Computed values

MnS6F2 [C2/m], spins ferromagnetic
functional: DFT (LDA)
largest single-site spin moment (m_max): 4.010 μ_B

Ti3Si4C7 [R3m], at 1.5 GPa
functional: DFT-HSE06
E_onset (α = 10 μm⁻¹): 2.000 eV
R(589 nm): 36.46 %
refractive index at a wavelength of 589 nm: 3.895
k at 589 nm: 0.747
refractive index at a wavelength of 193 nm: 2.199
k at 193 nm: 1.584

Sr2HfTiO6 [P4/mmm], at 7.5 GPa
functional: DFT-r2SCAN
50th-percentile optical transition energy: 8.150 eV

C25H23NO [C2]
functional: rVV10
ΔEf: -0.12 eV atom⁻¹